Calculated properties

rev-vdW-DF2 gives a sheet of Pb2Sn2Se5S a mean density of states in a window of roughly ±0.4 eV centred on EF of 0.354 states/eV per atom and a ΔE_mix vs. isostructural 2D PbSnSe3 and 2D PbSnS3 of 2.679 meV per atom.
MACE-MPA-0 (machine-learned potential) gives ordered Zr0.5Ti0.5W6 (Cmmm) a compression modulus of 292 GPa.
PBE+D3(BJ) predicts that WSeTe (Cm) has an a of 27.35 angstrom, a unit-cell parameter b of 3.388 angstrom and a cell length c of 5.860 angstrom.
PBEsol gives the TaNbO5(010) surface (Cm) (7.7 Å film) a conduction band minimum below the vacuum level of 4.0 eV.
PBE gives the ordered Mg0.5Zn0.5O(11-20) surface (P3m1) (6.5 Å film) (remark: doubtful: it includes the strain energy of another functional's geometry) a γ_surf of 1.3 J m⁻².
LAK predicts that the (110) facet of titanium orthosilicate (TiSiO4) (Imm2) (4.9 Å film) has a calculated lowest direct bandgap of 0.736 eV.
rev-vdW-DF2 gives HfTaSSe3 (Cm) (remark: doubtful: it includes the strain energy of another functional's geometry) an E_form of -1.2 eV/atom.
PBEsol predicts that a nanosheet of Hf3S5Se (R3) (1 layer) has a me* of 0.41 m₀.
r²SCAN+D3(BJ)-ATM gives a neutral vacant tellurium site in orthorhombic copper monotelluride (32-atom cell) a mean density of states in a window of roughly ±0.4 eV centred on EF of 0.408 states/eV per atom.
PBEsol gives the Pd2Ni3(100) surface (C2/m) (7.3 Å film) a mean density of states in a window of roughly ±0.2 eV centred on EF of 1.684 states/eV per atom, a spin polarization near the Fermi level of -79.19 % and a max. atomic spin moment ms of 0.828 Bohr magnetons.
PBE predicts that Mg2La (I4_1/amd) has an a of 6.218 angstrom, a cell length c of 8.767 angstrom, a mass density of 3.675 g/cm^3, a mean distance to the closest neighbouring atom of 3.282 angstrom and a mean La–neighbor distance (16 nearest neighbors) of 3.682 angstrom. When Mg2La (Fd-3m) is measured, the density is 3.677 g/cm³.
LDA gives a neutral silicon-on-hafnium antisite in zircon-type hafnium silicate (36-atom cell, from the pure elements) (remark: doubtful: it includes the strain energy of another functional's geometry) a ΔEf of 7.1 eV.
HSE06@PBE gives zinc-blende tin carbide a calculated lowest direct bandgap of 1.468 eV.
PBEsol predicts that fluorine replacing oxygen in anti-CdCl2-type cesium oxide (R-3m) (under +2% of biaxial strain in the (0001) plane, 14.3% F) has an a of 4.207 angstrom, a cell length c of 25.97 angstrom, an average distance from the dopant site to its 6 nearest neighbors of 2.955 angstrom and a change in cell volume per atom of 28.06 %.
r2SCAN gives a neutral selenium-on-tellurium antisite (site 3 of 7) in ordered WSe0.25Te1.75 (Cm) (24-atom cell, from the pure elements) (remark: doubtful: it includes the strain energy of another functional's geometry) a ΔEf of -0.7 eV.
PBE predicts that the rutile tungsten dioxide(100) surface (P4_2/mnm) (7.5 Å film) has a work function of 6.0 eV. Experimentally, WO2 (P21/c) has a work function of 4.95 eV.